With r²SCAN+rVV10, we obtain for the clean TiN(100) surface with an adsorbed Ru_6 cluster (unreacted adsorbed state) (remark: this method missed its lab check) an energy of the heaped or upright form less the flat-lying form of -0.36 eV. Calculations on GaEt3 adsorbed on amorphous HfO2 with 6.7 OH per nm² (intact molecule, surface coverage 0.84 nm^-2) with r²SCAN+rVV10 (remark: one small patch, and a learned potential made the glass) yield a deformation energy of the surface of 0.22 eV, a deformation energy of the adsorbate of 0.33 eV, an interaction energy of the deformed adsorbate and surface of -2.00 eV and a nonlocal dispersion term of the adsorption energy of -0.59 eV. With transition-state theory on ωB97M(2)//PBE0-D3(BJ), we obtain for the gas-phase reaction SeH(OtBu) → SeH(OH) + Me2C=CH2 (remark: not checked against measurements) a log10 of the high-pressure rate constant in s⁻¹ (200 °C) of -11.3, a log10 of the high-pressure rate constant in s⁻¹ (300 °C) of -6.9 and a log10 of the high-pressure rate constant in s⁻¹ (400 °C) of -3.7. Calculations on randomly placed Al atoms on Rh sites in Rh (metallic rhodium) [Fm-3m, no. 225] (5.8 for every 100 atomic sites of the perfect crystal) with GGA-PBEsol yield a density of states at the Fermi level of 1.2 states/(eV atom). With RPBE//r²SCAN+rVV10, we obtain for the reaction O-H* + MoCl5 → O-MoCl4* + HCl (first ligand exchange) on hydroxylated α-Al2O3(0001) with 15.3 bridging OH/nm² (A = 1.37 nm² per surface cell) (remark: r2SCAN+rVV10 missed its lab check on barriers) an activation barrier (from an intermediate) of 0.17 eV, a transition-state energy (relative to the separated reactants) of 0.13 eV, a reverse barrier (from an intermediate) of 0.58 eV and an overall barrier (largest rise from any state to a later one, desorption included) of 0.17 eV. With GGA-PBEsol, we obtain for RuAl (ruthenium aluminide) [Pm-3m, no. 221] (under uniaxial compression along [100], all other stress components relaxed) a true compressive stress (at 12% compressive strain) of 45.4 GPa, a true compressive stress (at 14% compressive strain) of 56.7 GPa and a true compressive stress (at 16% compressive strain) of 67.9 GPa. Calculations on a single magnesium solute atom on a substitutional site 1.4 Å below the (100) surface of molybdenum with r²SCAN+rVV10 on rescaled rev-vdW-DF2 geometries (remark: the same calculation in rev-vdW-DF2 missed its lab check on pure metals; reference state: run without spin, though it may be magnetic) yield a segregation energy (from the like site 4.6 Å deep, negative if this site is favored) of -0.20 eV. With r²SCAN+rVV10, we obtain for the reaction O-H* + Mo(NMe2)4 → O-Mo(NMe2)3* + HNMe2 (Mo(NMe2)4 = tetrakis(dimethylamido)molybdenum) on amorphous TiO2 with 4.1 OH per nm² (1.46 nm² cell) (remark: this method missed its lab check on barriers; a lower path may exist; an electron probably moves on adsorption; one patch of a glass that a learned potential made) an activation barrier (from the adsorbed state) of 0.72 eV. Calculations on the gas-phase reaction cyclo[C(CH3)CH2CH2CHCHCH] → cyclo[C(CH3)CH2CHCHCHCH] + H with r²SCAN+rVV10//PBE0-D3(BJ) yield a reaction enthalpy at 298 K of 284.3 kJ/mol. Calculations on Ni diffusion along the Σ9 (221)[1-10] symmetric tilt grain boundary in fcc Ag with r2SCAN meta-GGA (remark: this method missed its lab check; may depend on the cell's width) yield an energy of the pair of substitutional Ni and a vacancy on Ag sites above the most stable state of Ni there of 0.48 eV. Calculations on a hydrogen–vacancy defect pair (H_{i}–v_{Ga}) in wurtzite gallium(III) nitride [P63mc, no. 186] (charge q = 0, electron spin 1, symmetry ≈ Cs) with PBEsol on HSE06 geometries yield a net spin on all the Ga atoms of 0.01 electrons, a net spin on all the H atoms of 0.01 electrons and a net spin on all the N atoms of 1.98 electrons. Calculations on a fluorine interstitial (F_{i}) in TaN (tantalum mononitride) [P-6m2, no. 187] (energetically preferred site, F with 3 Ta and 6 N neighbors) with r2SCAN meta-GGA yield a shortest F-Ta distance of 1.91 Å, a shortest F-N distance of 2.32 Å and a distance of F from the nearest ideal Ta site of 1.70 Å.